With MACE-MPA-0 (machine-learned potential), we obtain for CdSnBr6 in P-3, no. 147 a highest Gamma-point phonon wavenumber of the calculated cell of 209.7 cm-1 and a configurational energy (R-3 ordering taken as zero) of -38.41 meV per atom.
Calculations on Cd5HgS5Te in P3m1, no. 156 (P = 4 GPa) with hybrid DFT (HSE06) yield a computed bandgap energy of 0.46 eV.